Computed values

Measurements on ZnO (P63mc) find a band gap of 3.2 eV (bulk). rock-salt ZnO in Fm-3m was studied in LDA (VWN), where its calculated band gap equals 0.7 eV.